First-principles data

Q: What does r2SCAN meta-GGA give for an O atom (bonded to 1 In, 2 Ga and 1 Zn; to 1 In and 2 Ga without the defect; 3.92 Å from the defect) at an O vacancy holding one H (charge +1; as H on metal; the missing O was bonded to 1 In and 3 Zn; nearest metals Zn at 1.9 Å, Zn at 1.9 Å, Zn at 2.3 Å, In at 2.4 Å and Ga at 3.6 Å) in a-InGaZnO₄ obtained at a quenching rate of 270 K ps⁻¹ (remark: not checked against measurements; a learned potential made the glass; without the cell's charged background, about 0.2 eV higher per unit of positive charge; with the core hole its sign may differ)?
A: The initial-state chemical shift of the O 1s binding energy from its mean in the defect-free film is 0.45 eV and the initial-state O 1s core-level binding energy shift relative to the same atom in the defect-free structure is 0.13 eV.